Relaxed structures from a DFT study of the aqueous cleavage of the Si-H bond of SiH2(OH)-H by HF2⁻; 3 further explicit waters

They can include metastable forms and fragments. Learned potentials proposed many of the starting structures.

The reactants' complex (2 F, 11 H, 4 O and 1 Si atoms, charge -1, singlet), relaxed in B3LYP-D4 in a continuum of water:
18
pbc="F F F"
O 0.976 -0.046 -0.544
Si 2.407 -0.014 -1.376
H 3.303 -0.982 -0.703
F -2.016 -0.794 1.977
F -2.953 0.736 0.556
O -0.604 -2.315 0.162
O 0.512 0.27 2.257
O -1.091 1.447 -1.223
H 0.217 0.549 -0.831
H 3.014 1.341 -1.343
H 2.21 -0.412 -2.793
H -2.516 -0.005 1.252
H 0.007 -1.612 -0.139
H -1.153 -1.86 0.835
H 0.791 0.179 1.324
H -0.395 -0.104 2.256
H -1.798 1.229 -0.567
H -0.911 2.392 -1.099

The products' complex (2 F, 11 H, 4 O and 1 Si atoms, charge -1, singlet), relaxed in B3LYP-D4 in a continuum of water:
18
pbc="F F F"
O 0.921 -0.403 1.28
Si -0.551 -0.262 2.112
H 1.606 1.794 -0.825
F -0.448 -1.93 2.56
F -0.656 1.46 1.639
O 0.875 -1.989 -0.944
O -0.585 -0.24 -2.483
O -1.396 1.972 -0.964
H -1.131 1.796 -0.038
H -0.532 0.161 3.535
H -1.812 -0.512 1.368
H 0.379 -2.797 -0.745
H 0.911 -1.49 -0.09
H 1.219 0.432 0.887
H -0.053 -0.89 -1.959
H 0 0.036 -3.204
H -1.089 1.187 -1.469
H 2.341 1.676 -0.66

An intermediate (2 F, 11 H, 4 O and 1 Si atoms, charge -1, singlet), relaxed in B3LYP-D4 in a continuum of water:
18
pbc="F F F"
O -0.095 -0.868 -0.346
Si 1.617 -1.63 -0.056
H 0.928 -2.634 0.797
F 3.179 -2.366 0.276
F -1.776 -2.294 -1.196
O -0.815 2.789 0.696
O -1.008 0.335 1.907
O -0.063 1.579 -1.659
H -0.064 -0.045 -0.891
H 2.071 -0.328 0.501
H 1.77 -1.874 -1.517
H -1.002 -1.635 -0.815
H -0.961 1.949 1.2
H -1.688 3.207 0.642
H -1.91 0.031 2.084
H -0.712 -0.179 1.109
H 0.838 1.863 -1.875
H -0.312 2.101 -0.856
